{"compound": "Mg14ZnMnO16", "space_group": "No. 47", "method": "r2SCAN+U", "separation of the two highest valence bands in the VBM spin channel [eV]": 0.14}
{"compound": "UCoGa5", "space_group": "No. 123", "method": "r2SCAN meta-GGA", "highest spin moment in any atom-centred sphere [μB]": 2.16}
{"compound": "Sc2Pt", "space_group": "No. 189", "method": "r2SCAN meta-GGA", "n(Sc 3d) per atom summed over filled states": 1.8, "band center ε_3d − EF of occupied Sc states [eV]": -1.87, "n(Pt 5d) per atom summed over filled states": 8.9, "band center ε_5d − EF of occupied Pt states [eV]": -3.76}
{"compound": "CsCl-type LuHg", "method": "r2SCAN meta-GGA", "L* (CIELAB colour)": 77, "a* value": 1, "color parameter b*": -3, "chroma C*": 3}